Simulation summary

HSE06@PBE gives a neutral F interstitial in MgO in Fm-3m (32-atom cell) (remark: doubtful) a theoretical widest gap near the Fermi level of 3.480 eV. Measurements on undoped MgO (Fm-3m) find a band gap of 7.7 eV (direct, optical).
LDA predicts that rock-salt indium(II) selenide(110) surface in Fm-3m, #225 (d_slab = 6.3 Å) (remark: doubtful) has a density of states within about 0.2 eV of the Fermi level of 0.407 states/eV per atom.